Q: What does PBEsol ΔSCF on r²SCAN+rVV10 geometries give for an N atom (in C3H10N, which has no bond to the surface; bonded to 2 H and 2 C; donating 2 H bonds to O) of reacted HNEtMe (turned into C3H10N (with H from the slab, with no bond to the surface)) on amorphous SiO2 surface with OH at an areal density of 4.1 nm⁻² (at a coverage of 0.69/nm²) (remark: not checked against measurements; one small patch, and a learned potential made the glass; the surface is metastable, as it has a lower form; other products may be lower)?
A: The core-level N 1s binding-energy shift (relative to N bonded to H and 2 C in gaseous HNEtMe) is 2.06 eV.

Task: estimate the PBEsol ΔSCF on r²SCAN+rVV10 geometries result for an N atom (in C8H24N4Zr; bonded to 2 C and Zr; one of 3 alike) of reacted Zr(NMe2)4 (split into C6H18ClN3Zr (with Cl from the slab, with no bond to the surface) and C2H6N (on Si)) on Si(100)-(2×1) with two Cl atoms per dimer, one at each end (at a coverage of 0.85/nm²) (remark: not checked against measurements; other products may be lower).
Answer: core-level N 1s binding-energy shift (relative to N bonded to 2 C and Zr in gaseous Zr(NMe2)4) 0.12 eV

Q: What does PBEsol ΔSCF on r²SCAN+rVV10 geometries give for an N atom (in N2; bonded to N, and to 3 Mo of the surface; one of 2 alike) of reacted N2O (split into N2 (on Mo) and O (on Mo)) on bare Mo(110) slab (at a coverage of 0.89/nm²) (remark: not checked against measurements; other products may be lower)?
A: The core-level N 1s binding-energy shift (relative to N bonded to N in gaseous N2O, after adding the adsorbate-free surface's work function) is -5.17 eV.

Task: estimate the r²SCAN ΔSCF on r²SCAN+rVV10 geometries result for an N atom (bonded to 2 C and Hf) of intact adsorbed HfCp(NMe2)3 on HfO2(-111) (monoclinic, clean surface) (at a coverage of 0.76/nm²) (remark: not checked against measurements).
Answer: core-level N 1s binding-energy shift (relative to N bonded to 2 C and Hf in gaseous HfCp(NMe2)3) -0.54 eV, initial-state part of the N 1s shift (relative to N bonded to 2 C and Hf in gaseous HfCp(NMe2)3) 0.48 eV and final-state (screening) part of the N 1s shift (relative to N bonded to 2 C and Hf in gaseous HfCp(NMe2)3) -1.02 eV

Q: What does HSE06 ΔSCF on r²SCAN geometries give for the H interstitial in w-AlN (charge +1, atom: N with 1 H at 1.01 Å and 3 Al at 1.90 Å, 1.0 Å from the defect) (remark: such values missed their lab check)?
A: The core-level N 1s binding-energy shift (relative to the perfect crystal) is 1.60 eV.

Q: What does HSE06 ΔSCF on r²SCAN geometries give for substitutional Cd on the Si site in beta-Si3N4 (charge -2, atom: N with 2 Si at 1.63 to 1.64 Å and 1 Cd at 2.07 Å, 2.1 Å from the defect) (remark: such values missed their lab check)?
A: The core-level N 1s binding-energy shift (relative to the same site in the perfect crystal) is -2.65 eV and the core-level N 1s binding-energy shift (relative to the mean over N's sites in the perfect crystal) is -2.55 eV.

Q: What does PBEsol ΔSCF on r²SCAN+rVV10 geometries give for an N atom (in C2H6N; bonded to 2 C, and to 2 Ru of the surface) of the adsorbed product of the step SiMe3* → SiMe2* + Me* (earlier: SiMe3(NMe2) dissociates at its bond to NMe2) on bare Ru(0001) (coverage 0.99 per nm²) (remark: not checked against measurements; the product may have lower forms)?
A: The core-level N 1s binding-energy shift (relative to N bonded to 2 C and Si in gaseous SiMe3(NMe2), after adding the adsorbate-free surface's work function) is -0.02 eV.

Task: estimate the PBEsol ΔSCF on r²SCAN geometries result for the Li interstitial in wurtzite GaN (charge +1, atom: N with 1 Li at 1.95 Å and 4 Ga at 1.97 to 2.01 Å, 1.9 Å from the defect) (remark: such values missed their lab check).
Answer: core-level N 1s binding-energy shift (relative to the perfect crystal) 0.55 eV

Q: What does HSE06 ΔSCF on r²SCAN geometries give for a defect pair of substitutional C on the O site and substitutional N on the O site in sapphire (Al2O3) (charge -1, atom: N with 3 Al at 1.83 to 1.91 Å and 1 C at 1.85 Å, part of the defect) (remark: such values missed their lab check)?
A: The core-level N 1s binding-energy shift (relative to N on O's site at charge -1) is 1.26 eV.